Computed values

Within r²SCAN+U, with PBEsol+U's ε∞, Ca2FeAlPO3 (P4/nmm) is found to have a highest vibration at Γ, with the longitudinal shift of 805 cm⁻¹. Within r²SCAN+U, with HSE06's ε∞, Sr₂V₃O₉ (Cc, #9) is found to have a highest vibration at Γ, with the longitudinal shift of 978 cm⁻¹.